Computed values

We ran DFT (PBEsol) on AsPS<sub>4</sub>Te<sub>2</sub> (space group No. 1) (2 + 2 superlattice) and found that its P–neighbour distance averaged over the 3 closest atoms is 2.143 Å.